When ordered InAs$_{0.8}$Sb$_{0.2}$ (R3m) is calculated with HISS+SOC, the mean atomic volume is 29.1 Å³ per atom.

When α-PbO (P4/nmm) (+1.6% uniaxial strain along [100], other dimensions held) is calculated with rVV10, the strain-induced change in total energy is 1.074 meV atom⁻¹ and the uniaxial stress (tension positive) is 1.021 GPa.

When Nb$_{4}$VMo (P$\bar{3}$m1) is calculated with PBEsol, the bulk resistivity at room temperature is 21.2 uOhm cm.

We ran PBEsol on Zr$_{2}$VMo$_{2}$ (R$\bar{3}$m) and found that its mean atomic volume is 16.9 Å³ per atom.

When TaTi$_{3}$C$_{2}$N$_{2}$ (P4/mmm) is calculated with HSE06, the calculated band gap is 0.00 eV.

We ran r2SCAN+D3(BJ)-ATM on rubidium hexafluorotantalate(V) (Fm$\bar{3}$m) ([001] axis strained uniaxially by -1%) and found that its strain-induced change in total energy is 0.345 meV atom⁻¹ and its uniaxial stress (tension positive) is -0.441 GPa.

When Li$_{2}$CdSnS$_{3}$Se (Cm) is calculated with HSE06, the lowest zone-centre optic mode frequency (negative when imaginary) is 70.80 cm-1.

When Co$_{2}$RhNi$_{3}$Mg$_{6}$ (Immm) (-1% equibiaxial strain in (001)) is calculated with r2SCAN, the lowest zone-centre optic mode frequency (negative when imaginary) is 86.07 cm-1.

When CaHgF$_{4}$ (P4/mmm) (superlattice with a 1 + 1 repeat) is calculated with LDA, the enthalpy of formation is -2.91 eV/atom.

We ran LDA+SOC on W2MoAl (P42/mmc) and found that its mean atomic volume is 14.8 Å³ per atom.

We ran PET-OMat-S (machine-learned potential) on V$_{2}$CN (P$\bar{6}$m2) and found that its lowest zone-centre optic mode frequency (negative when imaginary) is 276.6 cm-1.

We ran PBEsol+SOC on hexagonal DyAu3Ga2 (P6/mmm) (remark: doubtful) and found that its density of states within about 0.2 eV of the Fermi energy is 1.312 states/eV per atom.

When CaZn$_{2}$As$_{2}$ (P$\bar{3}$m1) is calculated with PBEsol on HSE06 bands with spin–orbit coupling, the electron mobility averaged over all directions at room temperature is 224.0 cm² V⁻¹ s⁻¹, the mobility of electrons within the basal plane at room temperature is 314.0 cm² V⁻¹ s⁻¹, the c-axis electron mobility μ$_{n}$ (300 K) is 43.91 cm² V⁻¹ s⁻¹, the one-third of the trace of the hole mobility tensor at room temperature is 264.2 cm² V⁻¹ s⁻¹, the basal-plane μ$_{p}$ at room temperature is 316.1 cm² V⁻¹ s⁻¹ and the 300 K hole mobility along the crystallographic c axis is 160.2 cm² V⁻¹ s⁻¹.

When Rb2Na2MgZn3As4 (Fmm2) (at 1.5 GPa) is calculated with r2SCAN (remark: without LO-TO splitting), the highest optical phonon frequency at Γ is 313 cm-1.

When KCdSbBr$_{5}$Cl (P1) is calculated with PBEsol (remark: doubtful), the direction-averaged hole mass m$_{h}$ (harmonic mean) is 3.480 mₑ.

When HfSn$_{3}$O$_{8}$ (C222) is calculated with r2SCAN+D3(BJ)-ATM, the mean atomic volume is 13.7 Å³ per atom.